{"compound": "a C dangling bond (backed by three Si) near the interface of SiO2 on 4H-SiC(1-100)", "system": "0.2 Å into the 4H-SiC from interface 1, total charge 0, reaction: C• + H2 → C-H + H", "method": "r2SCAN", "remark": "one path at one site in one model; only H's modes are counted; the same calculation in HSE06 missed its lab check", "zero-point energy correction to the forward activation energy, with hydrogen [eV]": -0.080, "ΔZPE of the forward barrier for D [eV]": -0.056, "zero-point contribution to the barrier of the back reaction with hydrogen [eV]": -0.065, "zero-point energy correction to the reverse barrier for deuterium [eV]": -0.046, "zero-point energy correction to the reaction energy, with hydrogen [eV]": -0.014, "difference in zero-point energy between products and reactants, with deuterium [eV]": -0.010}
{"compound": "V_O defect in the interface region of a-SiO₂ on a-InGaZnO₄", "system": "0.1 Å into the amorphous SiO2 from interface 2, total charge 0, reaction: the O vacancy + H2 → 2 H on its cations", "method": "r2SCAN", "remark": "one path at one site in one model; only H's modes are counted; not checked against measurements", "zero-point energy correction to the forward activation energy, with hydrogen [eV]": -0.033, "ΔZPE of the forward barrier for D [eV]": -0.023, "zero-point contribution to the barrier of the back reaction with hydrogen [eV]": -0.026, "zero-point energy correction to the reverse barrier for deuterium [eV]": -0.018, "zero-point energy correction to the reaction energy, with hydrogen [eV]": -0.007, "difference in zero-point energy between products and reactants, with deuterium [eV]": -0.005}
{"compound": "near-interface Si dangling bond with three O back-bonds at SiO₂/Si-strained Si₀.₇₅Ge₀.₂₅(001)", "system": "3.6 Å into the amorphous SiO2 from interface 2, total charge 0, reaction: Si-H + H′2 → Si-H′ + HH′", "method": "r2SCAN", "remark": "one path at one site in one model; only H's modes are counted; the same calculation in HSE06 missed its lab check", "zero-point energy correction to the forward activation energy, with hydrogen [eV]": -0.014, "ΔZPE of the forward barrier for D [eV]": -0.010, "zero-point contribution to the barrier of the back reaction with hydrogen [eV]": 0.055, "zero-point energy correction to the reverse barrier for deuterium [eV]": 0.039, "zero-point energy correction to the reaction energy, with hydrogen [eV]": -0.069, "difference in zero-point energy between products and reactants, with deuterium [eV]": -0.049}
{"compound": "V_O defect in the interface region of a-Al₂O₃ on a-InGaZnO₄", "system": "6.6 Å into the amorphous InGaZnO4 from interface 2, total charge +1, reaction: H in the O vacancy → the vacancy + H on a nearby anion", "method": "r2SCAN", "remark": "one path at one site in one model; only H's modes are counted; not checked against measurements", "zero-point energy correction to the forward activation energy, with hydrogen [eV]": -0.074, "ΔZPE of the forward barrier for D [eV]": -0.053, "zero-point contribution to the barrier of the back reaction with hydrogen [eV]": -0.200, "zero-point energy correction to the reverse barrier for deuterium [eV]": -0.142, "zero-point energy correction to the reaction energy, with hydrogen [eV]": 0.126, "difference in zero-point energy between products and reactants, with deuterium [eV]": 0.089}
{"compound": "an O vacancy near the interface of amorphous Al2O3 on amorphous InGa3Zn2O8", "system": "0.8 Å into the amorphous InGa3Zn2O8 from interface 2, total charge +1, reaction: H in the O vacancy → the vacancy + H on a nearby anion", "method": "r2SCAN", "remark": "one path at one site in one model; only H's modes are counted; not checked against measurements", "zero-point energy correction to the forward activation energy, with hydrogen [eV]": -0.045, "ΔZPE of the forward barrier for D [eV]": -0.032, "zero-point contribution to the barrier of the back reaction with hydrogen [eV]": -0.167, "zero-point energy correction to the reverse barrier for deuterium [eV]": -0.118, "zero-point energy correction to the reaction energy, with hydrogen [eV]": 0.122, "difference in zero-point energy between products and reactants, with deuterium [eV]": 0.086}
{"compound": "an N vacancy near the interface of Si2N2O on Si(001)", "system": "0.2 Å into the Si from interface 1, total charge +2, reaction: H in the N vacancy → the vacancy + H on a nearby anion", "method": "r2SCAN", "remark": "one path at one site in one model; only H's modes are counted; not checked against measurements", "zero-point energy correction to the forward activation energy, with hydrogen [eV]": -0.056, "ΔZPE of the forward barrier for D [eV]": -0.040, "zero-point contribution to the barrier of the back reaction with hydrogen [eV]": -0.178, "zero-point energy correction to the reverse barrier for deuterium [eV]": -0.126, "zero-point energy correction to the reaction energy, with hydrogen [eV]": 0.122, "difference in zero-point energy between products and reactants, with deuterium [eV]": 0.086}
{"compound": "near-interface N vacancy in Al₂O₃/GaN(0001)", "system": "6.2 Å into the GaN from interface 2, the N face, (000-1), of GaN against Al2O3, total charge +2, reaction: H in the N vacancy → the vacancy + H on a nearby anion", "method": "r2SCAN", "remark": "one path at one site in one model; the products have a lower arrangement; only H's modes are counted; not checked against measurements", "zero-point energy correction to the forward activation energy, with hydrogen [eV]": 0.016, "ΔZPE of the forward barrier for D [eV]": 0.011, "zero-point contribution to the barrier of the back reaction with hydrogen [eV]": -0.158, "zero-point energy correction to the reverse barrier for deuterium [eV]": -0.112, "zero-point energy correction to the reaction energy, with hydrogen [eV]": 0.174, "difference in zero-point energy between products and reactants, with deuterium [eV]": 0.123}
{"compound": "O vacancy near the interface in HfO₂/SiO₂/Si(001)", "system": "0.7 Å into the amorphous SiO2 from interface 1, the upper (001) face of Si against SiO2, total charge 0, reaction: Si-Si + HF → Si-F + H-Si", "method": "r2SCAN", "remark": "one path at one site in one model; an end point may not be fully relaxed; the reactants have a lower arrangement; only H's modes are counted; not checked against measurements", "zero-point energy correction to the forward activation energy, with hydrogen [eV]": -0.159, "ΔZPE of the forward barrier for D [eV]": -0.113, "zero-point contribution to the barrier of the back reaction with hydrogen [eV]": -0.114, "zero-point energy correction to the reverse barrier for deuterium [eV]": -0.080, "zero-point energy correction to the reaction energy, with hydrogen [eV]": -0.046, "difference in zero-point energy between products and reactants, with deuterium [eV]": -0.032}
{"compound": "oxygen atom at a regular site near the amorphous HfO₂/amorphous InGa₃Zn₂O₈ interface", "system": "4.1 Å into the amorphous InGa3Zn2O8 from interface 1, total charge +1, reaction: O-H → H on another O, sought towards the channel's middle", "method": "r2SCAN", "remark": "one path at one site in one model; only H's modes are counted; not checked against measurements", "zero-point energy correction to the forward activation energy, with hydrogen [eV]": -0.140, "ΔZPE of the forward barrier for D [eV]": -0.099, "zero-point contribution to the barrier of the back reaction with hydrogen [eV]": -0.136, "zero-point energy correction to the reverse barrier for deuterium [eV]": -0.096, "zero-point energy correction to the reaction energy, with hydrogen [eV]": -0.003, "difference in zero-point energy between products and reactants, with deuterium [eV]": -0.002}
{"compound": "non-defect Hf-O bond near the interface of a-InGaZn₄O₇ covered by a-HfO₂", "system": "1.7 Å into the amorphous HfO2 from interface 2, total charge 0, reaction: Hf-O + H2 → Hf-H + H-O", "method": "r2SCAN", "remark": "one path at one site in one model; only H's modes are counted, with one too many at the saddle; not checked against measurements", "zero-point energy correction to the forward activation energy, with hydrogen [eV]": -0.058, "ΔZPE of the forward barrier for D [eV]": -0.041, "zero-point contribution to the barrier of the back reaction with hydrogen [eV]": -0.114, "zero-point energy correction to the reverse barrier for deuterium [eV]": -0.081, "zero-point energy correction to the reaction energy, with hydrogen [eV]": 0.056, "difference in zero-point energy between products and reactants, with deuterium [eV]": 0.040}
{"compound": "Si(001)/Si₄O₅N₂ system", "system": "Si dangling bond (backed by three Si, a centre of the Pb family) near the interface, 0.9 Å into the Si from interface 1, total charge 0, reaction: Si-H → bare Si + H on a nearby anion", "method": "r2SCAN", "remark": "one path at one site in one model; only H's modes are counted; the same calculation in HSE06 missed its lab check", "zero-point energy correction to the forward activation energy, with hydrogen [eV]": -0.064, "ΔZPE of the forward barrier for D [eV]": -0.045, "zero-point contribution to the barrier of the back reaction with hydrogen [eV]": -0.156, "zero-point energy correction to the reverse barrier for deuterium [eV]": -0.110, "zero-point energy correction to the reaction energy, with hydrogen [eV]": 0.092, "difference in zero-point energy between products and reactants, with deuterium [eV]": 0.065}
{"compound": "As dangling-bond defect (Ga2In back-bonded) in the near-interface region of the Al₂O₃/In₀.₅Ga₀.₅As(110) stack", "system": "1.0 Å into the In0.5Ga0.5As from interface 1, the upper (110) face of In0.5Ga0.5As against Al2O3, total charge 0, reaction: As• + H2 → As-H + H", "method": "r2SCAN", "remark": "one path at one site in one model; the released atom ends up bonded, not free; only H's modes are counted, with one too many at the saddle; not checked against measurements", "zero-point energy correction to the forward activation energy, with hydrogen [eV]": -0.034, "ΔZPE of the forward barrier for D [eV]": -0.024, "zero-point contribution to the barrier of the back reaction with hydrogen [eV]": -0.019, "zero-point energy correction to the reverse barrier for deuterium [eV]": -0.014, "zero-point energy correction to the reaction energy, with hydrogen [eV]": -0.015, "difference in zero-point energy between products and reactants, with deuterium [eV]": -0.011}
{"compound": "an O vacancy near the interface of amorphous Al2O3 on amorphous InGaZn4O7", "system": "1.9 Å into the amorphous Al2O3 from interface 1, total charge 0, reaction: the O vacancy + H2 → 2 H on its cations", "method": "r2SCAN", "remark": "one path at one site in one model; only H's modes are counted; not checked against measurements", "zero-point energy correction to the forward activation energy, with hydrogen [eV]": -0.177, "ΔZPE of the forward barrier for D [eV]": -0.126, "zero-point contribution to the barrier of the back reaction with hydrogen [eV]": -0.173, "zero-point energy correction to the reverse barrier for deuterium [eV]": -0.123, "zero-point energy correction to the reaction energy, with hydrogen [eV]": -0.004, "difference in zero-point energy between products and reactants, with deuterium [eV]": -0.003}
{"compound": "oxygen atom at a regular site near the amorphous HfO₂/amorphous In₂O₃ interface", "system": "1.6 Å into the amorphous In2O3 from interface 2, total charge +1, reaction: O-H → H on another O, sought towards the channel's middle", "method": "r2SCAN", "remark": "one path at one site in one model; the reactants have a lower arrangement; only H's modes are counted; not checked against measurements", "zero-point energy correction to the forward activation energy, with hydrogen [eV]": -0.146, "ΔZPE of the forward barrier for D [eV]": -0.103, "zero-point contribution to the barrier of the back reaction with hydrogen [eV]": -0.121, "zero-point energy correction to the reverse barrier for deuterium [eV]": -0.086, "zero-point energy correction to the reaction energy, with hydrogen [eV]": -0.024, "difference in zero-point energy between products and reactants, with deuterium [eV]": -0.017}
{"compound": "a regular Ge-Ge bond near the interface of GeO2 on Ge(001)", "system": "1.1 Å into the Ge from interface 1, total charge 0, reaction: Ge-Ge + H2O → Ge-OH + H-Ge", "method": "r2SCAN", "remark": "one path at one site in one model; an end point may not be fully relaxed; only H's modes are counted; not checked against measurements", "zero-point energy correction to the forward activation energy, with hydrogen [eV]": -0.188, "ΔZPE of the forward barrier for D [eV]": -0.133, "zero-point contribution to the barrier of the back reaction with hydrogen [eV]": -0.075, "zero-point energy correction to the reverse barrier for deuterium [eV]": -0.053, "zero-point energy correction to the reaction energy, with hydrogen [eV]": -0.114, "difference in zero-point energy between products and reactants, with deuterium [eV]": -0.081}
{"compound": "Si(001)/SiO₂ interface, model 2", "system": "Si dangling bond (backed by three Si, a model of the Pb1 centre) near the interface, 1.1 Å into the Si from interface 2, total charge +1, reaction: Si-H + H in a bond of the channel → bare Si + H2", "method": "r2SCAN", "remark": "one path at one site in one model; only H's modes are counted; the same calculation in HSE06 missed its lab check", "zero-point energy correction to the forward activation energy, with hydrogen [eV]": -0.068, "ΔZPE of the forward barrier for D [eV]": -0.048, "zero-point contribution to the barrier of the back reaction with hydrogen [eV]": -0.022, "zero-point energy correction to the reverse barrier for deuterium [eV]": -0.016, "zero-point energy correction to the reaction energy, with hydrogen [eV]": -0.046, "difference in zero-point energy between products and reactants, with deuterium [eV]": -0.033}
{"compound": "N(Al)2(Ga) dangling-bond defect near the interfaces of SiO₂ with the polar faces of Al₀.₂₅Ga₀.₇₅N", "system": "0.8 Å into the Al0.25Ga0.75N from interface 2, the N face, (000-1), of Al0.25Ga0.75N against SiO2, total charge 0, reaction: N• + H2 → N-H + H", "method": "r2SCAN", "remark": "one path at one site in one model; only H's modes are counted; not checked against measurements", "zero-point energy correction to the forward activation energy, with hydrogen [eV]": -0.063, "ΔZPE of the forward barrier for D [eV]": -0.044, "zero-point contribution to the barrier of the back reaction with hydrogen [eV]": -0.045, "zero-point energy correction to the reverse barrier for deuterium [eV]": -0.032, "zero-point energy correction to the reaction energy, with hydrogen [eV]": -0.018, "difference in zero-point energy between products and reactants, with deuterium [eV]": -0.013}
{"compound": "oxygen atom at a regular site near the amorphous HfO₂/amorphous In₃GaZn₂O₈ interface", "system": "0.5 Å into the amorphous In3GaZn2O8 from interface 1, total charge +1, reaction: O-H → H on another O, sought towards the channel's middle", "method": "r2SCAN", "remark": "one path at one site in one model; the reactants have a lower arrangement; only H's modes are counted; not checked against measurements", "zero-point energy correction to the forward activation energy, with hydrogen [eV]": -0.143, "ΔZPE of the forward barrier for D [eV]": -0.102, "zero-point contribution to the barrier of the back reaction with hydrogen [eV]": -0.146, "zero-point energy correction to the reverse barrier for deuterium [eV]": -0.103, "zero-point energy correction to the reaction energy, with hydrogen [eV]": 0.002, "difference in zero-point energy between products and reactants, with deuterium [eV]": 0.002}
{"compound": "non-defect Hf-O bond near the interface of a-InGaZnO₄ covered by a-HfO₂", "system": "2.4 Å into the amorphous HfO2 from interface 1, total charge 0, reaction: among the atoms of Hf-O + H2, a step that breaks O-H, Hf-H, Hf-O, Hf-H, Hf-O, Hf-O, Hf-O and Hf-O and forms Zn-O, O-Hf, O-H, Hf-O, Hf-O, Hf-O and O-H", "method": "r2SCAN", "remark": "one path at one site in one model; a more direct path may be much lower; an end point may not be fully relaxed; more than one step, with one saddle converged; only H's modes are counted; not checked against measurements", "zero-point energy correction to the forward activation energy, with hydrogen [eV]": -0.142, "ΔZPE of the forward barrier for D [eV]": -0.101, "zero-point contribution to the barrier of the back reaction with hydrogen [eV]": -0.229, "zero-point energy correction to the reverse barrier for deuterium [eV]": -0.162, "zero-point energy correction to the reaction energy, with hydrogen [eV]": 0.087, "difference in zero-point energy between products and reactants, with deuterium [eV]": 0.061}
{"compound": "near-interface Ga dangling bond backed by three N, SiO₂ on GaN(11̄00)", "system": "0.7 Å into the GaN from interface 2, total charge 0, reaction: Ga• + H2 → Ga-H + H", "method": "r2SCAN", "remark": "one path at one site in one model; a doubtful saddle; no saddle lies above both ends; the end was held apart, and is no minimum; only H's modes are counted; not checked against measurements", "zero-point energy correction to the forward activation energy, with hydrogen [eV]": -0.103, "ΔZPE of the forward barrier for D [eV]": -0.073, "zero-point contribution to the barrier of the back reaction with hydrogen [eV]": 0.000, "zero-point energy correction to the reverse barrier for deuterium [eV]": 0.000, "zero-point energy correction to the reaction energy, with hydrogen [eV]": -0.103, "difference in zero-point energy between products and reactants, with deuterium [eV]": -0.073}
{"compound": "unsaturated bond on a Si atom bonded to three other Si atoms, close to the interface of Al₂O₃ on Si(001)", "system": "0.9 Å into the Si from interface 1, the upper (001) face of Si against Al2O3, total charge 0, reaction: Si-H + H2O → Si-OH + H2", "method": "r2SCAN", "remark": "one path at one site in one model; a route with other bond changes is lower; only H's modes are counted; not checked against measurements", "zero-point energy correction to the forward activation energy, with hydrogen [eV]": -0.161, "ΔZPE of the forward barrier for D [eV]": -0.114, "zero-point contribution to the barrier of the back reaction with hydrogen [eV]": -0.044, "zero-point energy correction to the reverse barrier for deuterium [eV]": -0.031, "zero-point energy correction to the reaction energy, with hydrogen [eV]": -0.117, "difference in zero-point energy between products and reactants, with deuterium [eV]": -0.083}
{"compound": "V_O defect in the interface region of a-HfO₂ on a-SiO₂", "system": "1.5 Å into the amorphous SiO2 from interface 1, total charge +2, reaction: H in the O vacancy + H on a nearby anion → the vacancy + H2", "method": "r2SCAN", "remark": "one path at one site in one model; more than one step, with one saddle converged; the reactants have a lower arrangement; only H's modes are counted; not checked against measurements", "zero-point energy correction to the forward activation energy, with hydrogen [eV]": -0.115, "ΔZPE of the forward barrier for D [eV]": -0.082, "zero-point contribution to the barrier of the back reaction with hydrogen [eV]": 0.071, "zero-point energy correction to the reverse barrier for deuterium [eV]": 0.050, "zero-point energy correction to the reaction energy, with hydrogen [eV]": -0.186, "difference in zero-point energy between products and reactants, with deuterium [eV]": -0.131}
{"compound": "three-coordinated Si bonded to one Ge, one O and one Si near the interface of HfO₂/SiO₂ on Si₀.₇₅Ge₀.₂₅(001) biaxially strained to Si", "system": "0.6 Å into the Si0.75Ge0.25 from interface 1, the upper (001) face of Si0.75Ge0.25 against SiO2, total charge 0, reaction: Si• + NH3 → Si-NH2 + H", "method": "r2SCAN", "remark": "one path at one site in one model; the bonds that change differ from those named; the released atom ends up bonded, not free; the products have a lower arrangement; only H's modes are counted; not checked against measurements", "zero-point energy correction to the forward activation energy, with hydrogen [eV]": -0.228, "ΔZPE of the forward barrier for D [eV]": -0.161, "zero-point contribution to the barrier of the back reaction with hydrogen [eV]": -0.075, "zero-point energy correction to the reverse barrier for deuterium [eV]": -0.053, "zero-point energy correction to the reaction energy, with hydrogen [eV]": -0.153, "difference in zero-point energy between products and reactants, with deuterium [eV]": -0.109}
{"compound": "an O vacancy near the interface of amorphous Al2O3 on amorphous In3GaZn2O8", "system": "2.2 Å into the amorphous Al2O3 from interface 1, total charge +2, reaction: H in the O vacancy + H on a nearby anion → the vacancy + H2", "method": "r2SCAN", "remark": "one path at one site in one model; the reactants have a lower arrangement; only H's modes are counted, with one too many at the saddle; not checked against measurements", "zero-point energy correction to the forward activation energy, with hydrogen [eV]": -0.099, "ΔZPE of the forward barrier for D [eV]": -0.070, "zero-point contribution to the barrier of the back reaction with hydrogen [eV]": -0.012, "zero-point energy correction to the reverse barrier for deuterium [eV]": -0.008, "zero-point energy correction to the reaction energy, with hydrogen [eV]": -0.087, "difference in zero-point energy between products and reactants, with deuterium [eV]": -0.062}
{"compound": "O vacancy near the amorphous-Al₂O₃/bixbyite-In₂O₃(001) interface", "system": "4.8 Å into the bixbyite In2O3 from interface 2, total charge +1, reaction: H in the O vacancy → the vacancy + H on a nearby anion", "method": "r2SCAN", "remark": "one path at one site in one model; only H's modes are counted; not checked against measurements", "zero-point energy correction to the forward activation energy, with hydrogen [eV]": -0.028, "ΔZPE of the forward barrier for D [eV]": -0.020, "zero-point contribution to the barrier of the back reaction with hydrogen [eV]": -0.161, "zero-point energy correction to the reverse barrier for deuterium [eV]": -0.114, "zero-point energy correction to the reaction energy, with hydrogen [eV]": 0.133, "difference in zero-point energy between products and reactants, with deuterium [eV]": 0.094}
{"compound": "an O vacancy near the interface of amorphous HfO2 on amorphous Al2O3", "system": "0.9 Å into the amorphous HfO2 from interface 1, total charge 0, reaction: among the atoms of the O vacancy + H2, a step that breaks Hf-H, Hf-H and Al-H and forms Hf-H, Hf-H and Al-H", "method": "r2SCAN", "remark": "one path at one site in one model; a more direct path may be much lower; only H's modes are counted; not checked against measurements", "zero-point energy correction to the forward activation energy, with hydrogen [eV]": 0.034, "ΔZPE of the forward barrier for D [eV]": 0.024, "zero-point contribution to the barrier of the back reaction with hydrogen [eV]": 0.034, "zero-point energy correction to the reverse barrier for deuterium [eV]": 0.024, "zero-point energy correction to the reaction energy, with hydrogen [eV]": 0.000, "difference in zero-point energy between products and reactants, with deuterium [eV]": 0.000}
{"compound": "V_N near the interfaces of Si₃N₄ on polar-terminated GaN", "system": "3.9 Å into the GaN from interface 1, the Ga face, (0001), of GaN against Si3N4, total charge +1, reaction: the N vacancy + H2 → 2 H on its cations", "method": "r2SCAN", "remark": "one path at one site in one model; only H's modes are counted; not checked against measurements", "zero-point energy correction to the forward activation energy, with hydrogen [eV]": -0.102, "ΔZPE of the forward barrier for D [eV]": -0.072, "zero-point contribution to the barrier of the back reaction with hydrogen [eV]": -0.026, "zero-point energy correction to the reverse barrier for deuterium [eV]": -0.019, "zero-point energy correction to the reaction energy, with hydrogen [eV]": -0.076, "difference in zero-point energy between products and reactants, with deuterium [eV]": -0.053}